First-principles data

| formula | space group | case | theory | remark | result |
|---|---|---|---|---|---|
| Ti3Zr intermetallic | Pmm2 | - | optB88-vdW | - | density of states N(E) averaged over approximately E_F ± 0.2 eV 1.226 states/eV per atom; mean Fermi velocity ⟨v_F⟩ 2.243 10⁵ m/s |
| HgRh2NiC (mercury rhodium nickel carbide) | P4/mmm | - | MACE-MPA-0 (machine-learned potential) | - | second-order elastic constant C44 65.41 GPa; isotropic Poisson ratio (VRH) 0.349; v_L (polycrystal) 4.961 km s⁻¹; S-wave velocity of the polycrystalline material 2.390 km s⁻¹; elastic-constant Debye temperature T_D 339.6 K |
| wurtzite boron phosphide | - | +0.8% uniaxial strain along [11-20] | PBEsol | - | lowest zone-center optical phonon frequency (negative if imaginary) 208.9 1/cm |
| La2AgSi3 (lanthanum silver silicide) | P-6m2 | - | PBEsol | - | volume per atom 21.9 Å^3/atom |
| HfSnTe4 (hafnium tin telluride) | P3m1 | - | HSE06+D3(BJ) | - | ΔE_f -0.55 eV atom⁻¹ |
| ZrTi2Ru intermetallic | P4/mmm | - | PBEsol | - | elastic-constant Debye temperature T_D 411.4 K |
| AgP2 | P21/c | +2% biaxial strain in the (100) plane | HSE06 | - | calculated minimum vertical band gap 1.444 eV |
| MgY2Ag intermetallic | Fm-3m | - | LDA | - | second-order elastic constant C44 36.53 GPa; isotropic Poisson ratio (VRH) 0.326; v_L (polycrystal) 4.190 km s⁻¹; S-wave velocity of the polycrystalline material 2.128 km s⁻¹; elastic-constant Debye temperature T_D 247.7 K |
| GST124 | R3m | +3% uniaxial strain along [11-20] | LDA | - | calculated minimum vertical band gap 0.241 eV |
| Cd3Zn2S4Te | R3m | - | PET-MAD-S 1.6 (machine-learned potential) | - | volume per atom 24.7 Å^3/atom |
| Hf2GeN4 | I-42d | - | r2SCAN | - | volume per atom 12.7 Å^3/atom |
| YZnPS | R-3m | - | PET-OMAD-S+D3(BJ) (machine-learned potential) | - | lowest zone-center optical phonon frequency (negative if imaginary) 47.97 1/cm |
| La2FeZnO6 (lanthanum iron zinc oxide) | R-3 | at 20 GPa | PBEsol | - | magnetic moment 0.20 μB per atom |
| LaScP2 (lanthanum scandium phosphide) | R-3m | - | LDA | doubtful: it includes the strain energy of another functional's geometry | ΔE_f -1.49 eV atom⁻¹ |
| RbPbSbBr2Cl4 | C2 | - | PBEsol | - | average high-frequency dielectric constant 3.494; polarization-averaged long-wavelength refractive index 1.869 |
| Cs2KRbCa4Sb4 | I4mm | -0.5% uniaxial strain along [100] | r²SCAN+D4 | - | average high-frequency dielectric constant 5.504; polarization-averaged long-wavelength refractive index 2.346 |